the gas-phase reaction WO2Cl2 + HF → WO2FCl + HCl was studied in transition-state theory on CCSD(T)//PBE0-D3(BJ) (remark: not checked against measurements; the barrier from the reactants' complex may be much higher), where its log10 of the rate per molecule in s⁻¹ under 100 Pa of the co-reactant (200 °C) equals -2.5, its log10 of the rate per molecule in s⁻¹ under 100 Pa of the co-reactant (300 °C) equals -1.6 and its log10 of the rate per molecule in s⁻¹ under 100 Pa of the co-reactant (400 °C) equals -1.0.
Within optB88-vdW//rev-vdW-DF2, the reaction cyclo[CH(Si)CHCHCHCH]* → (Cp)* + Si* on Si-terminated NbSi2(10-12) (remark: the same calculation in rev-vdW-DF2 missed its lab check; the barrier may be too low, as DFT didn't follow the whole path) is found to have an activation barrier from the adsorbed reactant of 1.02 eV.